TASK predicts that Be2Cd4ZnHgSe8 (space group #8) has a harmonic average of the effective mass of holes over crystal directions of 0.420 m0.

PBE+D4 predicts that Li3PSeS3 (space group Cm) (remark: doubtful) has a harmonic average of the effective mass of holes over crystal directions of 1.265 m0.

PBE+D3(BJ) gives LaAsI6 (space group #146) a harmonic average of the effective mass of holes over crystal directions of 1.715 m0, a VRH shear modulus G of 5.84 GPa, a VRH Young's modulus of 15.01 GPa, a highest phonon frequency at q = 0 for the cell used in the calculation of 170.9 1/cm, an alloy formation enthalpy from the R-3 parent compounds LaI3 and AsI3 of 15.59 meV per atom and a νH of 0.284.

PBE gives a freestanding sheet of SnGeSSe (space group #26) (3-layer) a harmonic average of the effective mass of holes over crystal directions of 0.426 m0.

PBE+D4 gives AgAuAs2O6 (space group #15) a harmonic average of the effective mass of holes over crystal directions of 2.778 m0.

PBEsol predicts that Ba2TiSnO6 (space group #225) (remark: doubtful) has a harmonic average of the effective mass of holes over crystal directions of 1.058 m0.

rev-vdW-DF2 gives a sheet of ScGeBiTe4 (space group R3m) (1 layer) a harmonic average of the effective mass of holes over crystal directions of 0.410 m0.

r2SCAN predicts that half-Heusler ScPdSb (space group F-43m) has a harmonic average of the effective mass of holes over crystal directions of 0.265 m0, a VRH shear modulus G of 50.65 GPa, a VRH Young's modulus of 131.5 GPa, a stiffness matrix element C11 of 160.7 GPa, a stiffness matrix element C12 of 82.60 GPa and a stiffness matrix element C44 of 60.28 GPa.

BLYP predicts that Pb3S2Se (space group P-3m1) (remark: doubtful) has a harmonic average of the effective mass of holes over crystal directions of 0.120 m0.

r2SCAN+D4 predicts that a sheet of In3GaSe3S (space group Cm) (2 layers) has a harmonic average of the effective mass of holes over crystal directions of 2.771 m0.

PBE+D3(BJ) gives In3GaSe4 (space group #8) a harmonic average of the effective mass of holes over crystal directions of 0.123 m0.

r2SCAN gives InGaAl3Sb5 (space group #8) a harmonic average of the effective mass of holes over crystal directions of 0.159 m0 and an alloy formation enthalpy from the Imm2 parent compounds Ga2Al3Sb5 and In2Al3Sb5 of 1.987 meV per atom.

PBEsol gives K2SeS2 (space group #36) a harmonic average of the effective mass of holes over crystal directions of 1.315 m0, a VRH shear modulus G of 12.75 GPa, a VRH Young's modulus of 31.58 GPa, a highest phonon frequency at q = 0 for the cell used in the calculation of 356.8 1/cm, an alloy formation enthalpy from the Cmc21 parent compounds K2S3 and K2Se3 of -5.716 meV per atom and a νH of 0.239.

LDA predicts that Ge4SSeTe2 (space group #6) (remark: doubtful: the gap is so narrow that the bands may be inverted) has a harmonic average of the effective mass of holes over crystal directions of 0.282 m0.

LDA predicts that Sn2ZnO3 (space group #12) has a harmonic average of the effective mass of holes over crystal directions of 0.828 m0.

vdW-DF-cx gives TlAlBr4 (space group #12) (remark: doubtful) a harmonic average of the effective mass of holes over crystal directions of 1.216 m0.

r2SCAN gives MoW2O9 (space group #65) a harmonic average of the effective mass of holes over crystal directions of 1.880 m0, a VRH shear modulus G of 119.1 GPa, a VRH Young's modulus of 295.0 GPa, a νH of 0.239, a polycrystalline longitudinal elastic wave velocity vl of 7.843 km/s and a vt (polycrystal) of 4.596 km/s.

GLLB-SC predicts that a freestanding sheet of Mo2S3Te (space group #8) (2-layer) has a harmonic average of the effective mass of holes over crystal directions of 1.867 m0.

PBE+D3(BJ) predicts that a sheet of WS2 (space group P63/mmc) (2 layers) has a harmonic average of the effective mass of holes over crystal directions of 0.884 m0.

r2SCAN gives Al3SbAs2 (space group #36) a harmonic average of the effective mass of holes over crystal directions of 0.302 m0.

LDA predicts that a sheet of rhombohedral SbI3 (space group R-3) (1 layer) has a harmonic average of the effective mass of holes over crystal directions of 1.348 m0.

PBEsol predicts that Al6As4SbP (space group #21) has a harmonic average of the effective mass of holes over crystal directions of 0.247 m0, a VRH shear modulus G of 38.07 GPa, a VRH Young's modulus of 96.81 GPa, a highest phonon frequency at q = 0 for the cell used in the calculation of 411.8 1/cm, an alloy formation enthalpy from the I-4m2 parent compounds Al3As2Sb and Al3As2P of 3.361 meV per atom and a νH of 0.271.

PBEsol+U predicts that BaSrGaVO6 (space group F-43m) (remark: doubtful) has a harmonic average of the effective mass of holes over crystal directions of 1.138 m0.

optB88-vdW gives a freestanding sheet of HfSSe (space group #10) (3-layer) a harmonic average of the effective mass of holes over crystal directions of 0.195 m0.

PBE gives Cd4Ca4AsP3Cl4 (space group P-6m2) (remark: doubtful: the gap is so narrow that the bands may be inverted) a harmonic average of the effective mass of holes over crystal directions of 0.060 m0.

BLYP predicts that Sc3InAlGaN6 (space group Cm) (remark: doubtful) has a harmonic average of the effective mass of holes over crystal directions of 0.709 m0.

r2SCAN gives InBiSb2Se2Te4 (space group #6) (remark: doubtful: the gap is so narrow that the bands may be inverted) a harmonic average of the effective mass of holes over crystal directions of 0.258 m0.

LDA gives a sheet of Al5GaTe2Se4 a harmonic average of the effective mass of holes over crystal directions of 0.260 m0.

r2SCAN gives a sheet of Hf3ZrSe8 a harmonic average of the effective mass of holes over crystal directions of 0.198 m0.

PBEsol predicts that ScInGa2O6 (space group #164) has a harmonic average of the effective mass of holes over crystal directions of 2.280 m0, a VRH shear modulus G of 80.86 GPa, a VRH Young's modulus of 212.9 GPa, a stiffness matrix element C11 of 293.9 GPa and a stiffness matrix element C12 of 154.8 GPa.

AM05 predicts that In3GaSc2N6 (space group #8) has a harmonic average of the effective mass of holes over crystal directions of 0.466 m0.

r2SCAN+D3(BJ) predicts that a freestanding sheet of WMoSe3Te (space group #12) (2-layer) has a harmonic average of the effective mass of holes over crystal directions of 1.109 m0.